Calculated properties

[rev-vdW-DF2] AlCa2Zn7 (space group P-4m2, No. 115), Ta-for-Ca substitution (Ta(Ca)), 1 out of 8 (remark: doubtful: it includes the strain energy of another functional's geometry): substitution energy = 2.8 eV